Q: What does r2SCAN with HSE06 band edges + a hydrogenic model with r2SCAN's band mass give for Si_i in Ta3N5 (#63) (remark: a lower state may be missing)?
A: The (2+/+) charge transition level above the VBM is 2.26 eV, the (2+/+) charge transition level below the CBM is 0.01 eV, the (+/0) charge transition level above the VBM is 2.27 eV and the (+/0) charge transition level below the CBM is 0.00 eV.

Task: estimate the DFT-PBEsol result for Al on Ru's site in a stack of amorphous Al2O3 between Ru(0001) electrodes (in the electrode's outer plane at interface 1, at a site bonded to 1 O + 9 Ru, 10.5×10¹³ per cm²) (remark: one site in one model).
Answer: Bader charge of the Al atom 1.96 e

Task: estimate the r2SCAN ΔSCF on HSE06 geometries result for a Si atom (bonded to 3 Si at 2.35 to 2.37 Å; 0.0 Å from the defect's centre; 0.6 Å into the Si from the interface) at a Si dangling bond (backed by three Si, a centre of the Pb family) (charge -1; 0.6 Å into the Si from the interface) in a stack of nitrided Si(110)/SiO2 stack (remark: atoms' shifts narrowly missed their lab check; one small model of the interface; the frozen core made Si's shifts 12% too large in test molecules).
Answer: Si 2p core-level shift relative to the mean binding energy inside defect-free Si -1.47 eV

Task: estimate the LAK with a full core hole on r2SCAN geometries result for an O atom (neighbours Zn at 1.89 Å (which has 4 O), Zn at 1.91 Å (3 O), In at 2.07 Å (5 O); 2.46 Å from the defect) at an O vacancy (charge 0; the missing O was bonded to 1 In, 1 Ga and 1 Zn; nearest metals In at 1.4 Å, Ga at 1.6 Å, Zn at 2.3 Å, Zn at 2.8 Å and Zn at 3.0 Å) in InGaZnO4 in the amorphous phase (remark: such values missed their lab check; a learned potential made the glass).
Answer: E_onset(with defect) − E_onset(without defect) for the same atom's O K-edge absorption 0.13 eV and ΔE_centroid (O K-edge XAS, relative to the same atom without the defect) -0.27 eV

Task: estimate the a mean-field microkinetic model on RPBE//rev-vdW-DF2 (worse than guessing on published processes) result for the TiCl4/purge/SiH4/purge sequence for thermal TiSi2 ALD on C54-TiSi2(111) with Si termination (doses: 10 Pa for 2 s then 100 Pa for 10 s, with 5 s purges) (remark: this model missed its lab check; some by-products' volatility is assumed; saturation is unsure, as dense layers rebuild the surface; no growth of TiSi2; that may be false, as this functional puts deposition too far uphill).
Answer: net Si gain per ALD cycle at a substrate temperature of 100 °C 0.00 atoms/nm², net Ti gain per ALD cycle at a substrate temperature of 100 °C 0.00 atoms/nm², net Si gain per ALD cycle at a substrate temperature of 200 °C 0.00 atoms/nm², net Ti gain per ALD cycle at a substrate temperature of 200 °C 0.00 atoms/nm², net Si gain per ALD cycle at a substrate temperature of 300 °C 0.00 atoms/nm² and net Ti gain per ALD cycle at a substrate temperature of 300 °C 0.00 atoms/nm²

Task: estimate the rev-vdW-DF2 on r2SCAN+rVV10 geometries result for the reaction Si-C + H2O → Si-OH + H-C of one molecule with one Si-C bond in amorphous SiC:H dielectric whose H atomic fraction is 42% (represented by Si40C44H60) (at one 1.91 Å bond picked for a low product, with the attacked Si bonded to 1 H and 3 C, and the leaving C to 1 H and 3 Si at angles of 101°, 103° and 131° to the bond) (remark: the same calculation in r2SCAN+rVV10 missed its lab check on reaction energies; the glass is a bond-switching model).
Answer: reaction energy relative to the gas-phase molecule and the pristine glass (negative = exothermic) -1.47 eV

Task: estimate the RPBE//rev-vdW-DF2 result for the reaction HCl* → Cl* + H* on Al-terminated θ-CuAl2(001) precovered with 9.6 Cl per nm² (1.46 nm² cell) (remark: not checked against measurements; the surface itself rearranges; an adsorbed state may be short-lived; the layer has a lower arrangement that the search missed; may include a further rebuilding of the surface).
Answer: energy change of the surface reaction, each species adsorbed on its own -0.66 eV

Q: What does PBEsol on HSE06 geometries give for the F_i–F_i pair in 4H-SiC (#186) (4H polytype, charge -1, spin 1/2, about Cs symmetry, nucleus: C with 4 Si at 1.85 to 1.89 Å, 2.7 Å from the atom with the most spin) (remark: this charge is never the stable one)?
A: The A_iso(¹³C) is 7.94 MHz, the anisotropic ¹³C HFC A_aniso (A∥ = A_iso + 2A_aniso) is 1.91 MHz and the net unpaired spin inside the atomic Voronoi polyhedron is 0.016 electrons.

Q: What does RPBE//rev-vdW-DF2 give for the decomposition of adsorbed CH2C to adsorbed CH2 and adsorbed atomic carbon over the Mo/N-terminated (001) surface of β-Mo2N?
A: The Ea from the adsorbed reactant is 1.27 eV.

Task: estimate the transition-state theory on optB88-vdW//r2SCAN+rVV10 result for the reaction Hf(NEtMe)4 → Hf(NEtMe)3* + NEtMe* (Hf(NEtMe)4 = tetrakis(ethylmethylamido)hafnium) at a full inhibitor layer of acetic acid (bound by AcOH → C2H3O2* + ½ H2; 6.7 per nm²), less one molecule per cell, on Cu (111), bare (in-plane cell area 1.48 nm², pressure of the gas 10 Pa) (remark: not checked against measurements; the inhibitors move aside, over an unknown barrier; with estimated vibrations).
Answer: log10 of the first-order rate constant for reaction of the adsorbed species, in s⁻¹, at 250 °C -1.5

Q: What does BEEF-vdW on rev-vdW-DF2 geometries give for an ordered monolayer of the sulfonic acid C18H38O3S (R-SO3H → RSO3* + H*, R = octadecyl, H* on a surface anion) on bare (101)-oriented anatase TiO2 substrate (2-molecule cell, 3.45 molecules/nm²) (remark: not checked against measurements)?
A: The average reaction energy per adsorbate (uncoated surface and gas as reference, negative = favourable) is -2.51 eV.

Q: What does DFT-r2SCAN give for a Ga atom (bonded to 4 O at 1.86 to 1.90 Å) (the higher in coupling of 2 such) in amorphous Ga2O3 (defect-free, quenched sample 3) (remark: such values missed their lab check; a learned potential made the glass)?
A: The ⁷¹Ga quadrupolar coupling constant C_Q is 18.9 MHz and the quadrupole asymmetry parameter η is 0.83.

Q: What does r2SCAN+rVV10 give for the band of the bend of CH bonded to two C and Ru (mixed with the bend of NH bonded to C and Ru; C-C stretch of CH bonded to two C and Ru; the 7th highest in wavenumber of 7 such; 5 modes per cell) at the reacting site after the step aniline → NHPh* + H* (aniline dissociates at a bond to H) on Ru(0001) with no preadsorbed species (1.0 nm² per periodic cell) (remark: the product may have lower forms)?
A: The participation of the named motion in the band is 61 %.

Q: What does unimolecular rate theory on r2SCAN-D4//PBE0-D3(BJ) give for gaseous CH2CCO (10 Pa in a N2 background of 100 Pa) (remark: the same calculation in ωB97M-V missed its lab check on main-group rates; faster routes may be missing)?
A: The upper-limit log10 k_tot (k_tot in s⁻¹), single-step unimolecular dissociation, all channels, 100 °C is -18.0, the upper-limit log10 k_tot (k_tot in s⁻¹), single-step unimolecular dissociation, all channels, 200 °C is -11.5, the upper-limit log10 k_tot (k_tot in s⁻¹), single-step unimolecular dissociation, all channels, 300 °C is -7.2, the upper-limit log10 k_tot (k_tot in s⁻¹), single-step unimolecular dissociation, all channels, 400 °C is -4.3 and the lower-limit temperature for total one-step unimolecular decomposition at 0.01 s⁻¹ is 515 °C.

Q: What does ωB97M-V//ωB97X-D3(BJ) give for the gas-phase dissociative electron attachment e⁻ + ZrCpCl3 → ZrCpCl2 + Cl⁻ (remark: not checked against measurements)?
A: The thermochemical reaction threshold ΔE(0 K) is 1.11 eV.

Task: estimate the DFT-r2SCAN result for polar orthorhombic (Pca21) Hf0.5Zr0.5O2 with Ge on 6.25% of the cation sites (clamped to the polar phase's (001) plane at -2% biaxial strain, in its own lowest orientation, one quasi-random Hf15Zr15Ge2O64 cell) (remark: not checked against measurements).
Answer: pseudocubic lattice parameter, shortest axis 4.928 Å, intermediate pseudocubic lattice parameter 5.196 Å and max(apc, bpc, cpc) 5.317 Å

Q: What does RPBE//rev-vdW-DF2 give for the elementary step Al(C2H5)2Cl* → Al(C2H5)Cl* + C2H5* on RhAl(110) with mixed Al/Rh termination?
A: The Ea from the adsorbed reactant is 0.38 eV and the Ea,app (from the gas-phase reactant) is -0.07 eV.

Q: What does transition-state theory on HSE06-D3(BJ)//r2SCAN+rVV10 give for the reaction O-H* + Hf(MeCp)2Me2 → O-Hf(MeCp)2Me* + CH4 (Hf(MeCp)2Me2 = dimethylbis(methylcyclopentadienyl)hafnium) at a full inhibitor layer of bis(dimethylamino)dimethylsilane (bound by SiMe2(NMe2)2 + H* → SiC4H12N* + C2H7N; 2.1 per nm²), less one molecule per cell, on OH-terminated amorphous SiO2 (4.1 OH nm⁻²) (in-plane cell area 1.45 nm², pressure of the gas 10 Pa) (remark: not checked against measurements; one patch of a glass that a learned potential made; the reference layer relaxed to a lower form; the slab has a lower form; with estimated vibrations)?
A: The Arrhenius activation energy at 250 °C, relative to the adsorbed state is 0.89 eV, the log10 of the first-order rate constant for reaction of the adsorbed species, in s⁻¹, at 250 °C is 3.4, the log10(k_rev/s⁻¹) at 250 °C is -8.7 and the log10 of the fraction of impinging molecules that react at 250 °C is -6.3.

Task: estimate the LDA on r2SCAN geometries result for shear displacement of 1/2[110] across the (001) slip plane in InAs (#216) (glide plane in the 1.53 Å interlayer gap) (remark: not checked against measurements).
Answer: unstable SFE with out-of-plane relaxation only 1423 mJ/m²

Q: What does rev-vdW-DF2 give for Ta((CH3)3CN)(N(CH3)2)3 adsorbed on Al-terminated Al3Ta(110) precovered with 15.1 H per nm² (slab cell with a surface area of 1.86 nm²)?
A: The shortest N–Al bond length between adsorbate and surface is 2.02 Å, the d_C–C of the adsorbed species is 1.54 Å, the maximum Ta–N bond distance in the adsorbate is 2.33 Å and the maximum C–N bond distance in the adsorbate is 1.49 Å.

Q: What does RPBE on r2SCAN+rVV10 geometries give for one Cd atom on free-standing graphene with a trivacancy (remark: not checked against measurements; a trap on the path costs more to leave; leaving the opening costs more)?
A: The barrier to cross the sheet from its landing position is 0.31 eV.

Q: What does harmonic transition-state theory on r2SCAN+rVV10//rev-vdW-DF2 give for the reaction NbH3Cp2* → NbH3(Cp)* + (Cp)* on Si-terminated NbSi2(10-12) (remark: the same calculation in rev-vdW-DF2 missed its lab check on barriers)?
A: The log₁₀ of the forward rate constant kf (s⁻¹) at 200 °C is 7.9, the log₁₀ of the forward rate constant kf (s⁻¹) at 300 °C is 8.6, the log₁₀ of the forward rate constant kf (s⁻¹) at 400 °C is 9.1 and the log10 of the reactive sticking probability at 300 °C is 0.0.

Q: What does PBEsol on HSE06 geometries give for Al on Hf's site next to interstitial H in monoclinic HfO2 (P21/c) (charge -1, spin 1/2, about C1 symmetry) (remark: this charge is never the stable one)?
A: The summed spin population Σρ(Al) is 0.00 electrons, the summed spin population Σρ(H) is 0.01 electrons, the summed spin population Σρ(Hf) is 0.63 electrons and the summed spin population Σρ(O) is 0.36 electrons.

Q: What does rev-vdW-DF2 give for an ordered monolayer of the thiol C12H26S (R-SH → RS* + H*, R = dodecyl, H* on a surface anion) on bare wurtzite ZnO(10-10) (3.98 molecules per nm², 2 per cell) (remark: not checked against measurements)?
A: The average reaction energy per adsorbate (uncoated surface and gas as reference, negative = favourable) is -2.74 eV and the ΔE_rxn per unit area (vs uncoated surface + gas, negative if exothermic) is -10.9 eV/nm².